Calculated properties

Task: estimate the GGA-PBEsol result for perovskite CaTiO3 with 2 Gd for Ca and 1 Ca vacancy in 8 formula units (lowest arrangement found, stress-free, space group Pm, pseudocubic axes a ≤ b ≤ c) (remark: not checked against measurements; the perovskite cell's tilts and polarity may come from its cation order; the cell is polar, so this may be a frozen ferroelectric's response; includes local shifts around the defects).
Answer: ionic polarization from formal charges 19.9 μC/cm²

Q: What does r²SCAN give for InAs (F-43m) (under a constant hydrostatic pressure of 8 GPa, in tension along [100], other stresses relaxed, stress and strain counted from the hydrostatic state)?
A: The stiffness of the softest long-wavelength acoustic wave (at 17.5% tensile strain) is -0.4 GPa.